DFT results

Task: estimate the DFT-HSE06 result for interstitial O near the interface of monoclinic HfO2(001) on amorphous SiO2 (2.1 Å into the monoclinic HfO2 from interface 1, bonded to 1 O at charge +2, bonded to 1 Hf + 2 Si at charge -2, Fermi level at the VBM of monoclinic HfO2, against O2 molecules) (remark: one site in one model; includes a wider rearrangement of the stack; the defect moves or rebonds away from this site; not converged with the cell's size; not checked against measurements).
Answer: formation energy for a defect charge of 0 0.66 eV and formation energy for a defect charge of -2 5.36 eV

Task: estimate the DFT-HSE06 result for oxygen vacancy in amorphous indium–gallium–tin oxide (In:Ga:Sn atomic ratio 1:1:1) (averaged over 3 sites, each O site surrounded by 1 In + 2 Ga, Fermi level at the conduction band minimum, referenced to ½O2) (remark: a learned potential made the glass; not checked against measurements).
Answer: energy of formation for charge state +2 2.57 eV

Task: estimate the HISS result for a vacant In site close to the coherent, pseudomorphic In0.5Ga0.5As/InP(001) interface (3.7 Å into the InP from interface 1, at a site bonded to 4 P, Fermi level at the VBM of In0.5Ga0.5As, against tetragonal In) (remark: one site in one model; the defect moves or rebonds away from this site; not converged with the cell's size; a hybrid's energy for a metal is a doubtful reference; not checked against measurements).
Answer: formation energy for a defect charge of -1 5.43 eV

Q: What does optB88-vdW//rev-vdW-DF2 give for the Hf(CH3O) adsorbate on the Hf/N-terminated HfN(100) facet (remark: the same calculation in rev-vdW-DF2 missed its lab check)?
A: The E_f (vs. Hf(s), CH4(g), H2O(g), H2(g)) is 0.48 eV.

Task: estimate the r2SCAN+rVV10//rev-vdW-DF2 result for c-[CH(SiCl2)CHCHCHCH] adsorbed on Mo5Si3(110) with Si termination (remark: the same calculation in rev-vdW-DF2 missed its lab check).
Answer: formation energy referenced to gas-phase HCl, SiH4, CH4 and H2 2.73 eV

Task: estimate the DFT-r2SCAN result for an O vacancy near the interface of amorphous ZrO2 on amorphous SiO2 (4.0 Å into the amorphous ZrO2 from interface 2, at a site bonded to 3 Zr, Fermi level at the VBM of amorphous ZrO2, against O2 molecules) (remark: one site in one model; a nearby site is lower; a lower state of another sort isn't counted; a lower structure may be missing; not checked against measurements).
Answer: formation energy for a defect charge of +2 1.25 eV

Q: What does DFT-r2SCAN give for H_i in the interfacial region of GeO2 on Ge(111) (2.2 Å into the amorphous GeO2 from interface 1, bonded to 1 O at charge +1, bonded to 1 O at charge -1, Fermi level at the VBM of Ge, against H2 molecules) (remark: one site in one model; the H stays a proton, with its electrons on the stack's own atoms; not checked against measurements)?
A: The formation energy for a defect charge of 0 is 0.52 eV and the formation energy for a defect charge of -1 is 0.83 eV.

Q: What does r2SCAN+rVV10//rev-vdW-DF2 give for CH2CH2OH on Mo(110) with 10.7 preadsorbed O atoms per nm² (slab cell with a surface area of 1.12 nm²) (remark: the same calculation in rev-vdW-DF2 missed its lab check on clean surfaces; the layer rearranges into a lower form than its reference; the layer has a lower arrangement that the search missed)?
A: The formation energy E_f with respect to gaseous CH4, H2O and H2 is 0.98 eV and the adsorption energy difference from the bare surface (positive if weaker) is 0.07 eV.

Q: What does r2SCAN+rVV10//rev-vdW-DF2 give for SiHI2 adsorbed on Si-terminated PtSi(011) (axes b < a < c) precovered with 6.3 Cl per nm² (1.58 nm² cell) (remark: the same calculation in rev-vdW-DF2 missed its lab check on clean surfaces)?
A: The formation energy E_f with respect to gaseous HI, SiH4 and H2 is -1.45 eV and the adsorption energy difference from the bare surface (positive if weaker) is 1.41 eV.

Q: What does DFT-r2SCAN give for interstitial H near the interface of SiO2 on Si0.75Ge0.25(001) strained to Si (5.4 Å into the amorphous SiO2 from interface 1, bonded to 1 O at charge +1, bonded to 1 Si at charge -1, Fermi level at the VBM of Si0.75Ge0.25, against H2 molecules) (remark: one site in one model; its depth differs with its charge; not checked against measurements)?
A: The formation energy for a defect charge of +1 is 1.76 eV.

Task: estimate the RPBE//rev-vdW-DF2 result for SiH2Cl adsorbed on (111)-oriented, Ni/Si-terminated NiSi after prior adsorption of 8.6 CO per nm² (slab cell with a surface area of 1.16 nm²) (remark: the same calculation in rev-vdW-DF2 missed its lab check on clean surfaces; the layer rearranges into a higher form than its reference, and a lower one may exist).
Answer: formation energy E_f with respect to gaseous SiH4, HCl and H2 -0.07 eV and adsorption energy difference from the bare surface (positive if weaker) 1.11 eV

Q: What does DFT-HSE06 give for N-doped amorphous In-Zn-O (one N_O, In:Zn = 1:5) (O site, d(O–Zn) = 2.08, 2.08 Å and d(O–In) = 2.20, 2.31 Å in the defect-free cell, EF = E_CBM, chemical potentials from ½N2 and ½O2) (remark: a learned potential made the glass; not checked against measurements, and a related check on crystals missed; one site in one model; includes a lasting rearrangement of the glass)?
A: The energy of formation for charge state +1 is 5.06 eV.

Task: estimate the r2SCAN+rVV10 result for an O vacancy near the interface of amorphous Al2O3 on monolayer WSe2 (4.8 Å into the amorphous Al2O3 from interface 1, at a site bonded to 3 Al, Fermi level at the VBM of monolayer WSe2, against O2 molecules) (remark: one site in one model; not checked against measurements).
Answer: formation energy for a defect charge of +1 6.67 eV and formation energy for a defect charge of 0 7.01 eV

Q: What does RPBE//rev-vdW-DF2 give for atomic H adsorbed on Si-terminated MnP-type RhSi(011) (axes b < a < c) precovered with 6.3 Cl per nm² (1.58 nm² cell) (remark: the same calculation in rev-vdW-DF2 missed its lab check on clean surfaces)?
A: The formation energy w.r.t. H2 gas is -0.19 eV and the adsorption energy difference from the bare surface (positive if weaker) is 0.04 eV.

Task: estimate the r2SCAN+rVV10//rev-vdW-DF2 result for HCO adsorbed on the Rh(211) surface with 1.7 preadsorbed Cp ligands per nm² (slab cell with a surface area of 1.78 nm²) (remark: the same calculation in rev-vdW-DF2 missed its lab check on clean surfaces; the search may have missed a lower arrangement of the layer; the slab's lower magnetic state isn't used).
Answer: formation energy E_f with respect to gaseous CH4, H2O and H2 1.09 eV

Q: What does HISS give for a Si vacancy near the interface of Hf0.5Zr0.5O2/SiO2 on (001)-oriented Si (7.2 Å deep on the Si side of interface 1, upper Si(001)/SiO2, 4-fold Si-bonded site, Fermi level at the valence-band maximum of Si, relative to Si) (remark: one site in one model; the defect moves or rebonds away from this site; not checked against measurements)?
A: The formation energy for a defect charge of -1 is 5.47 eV.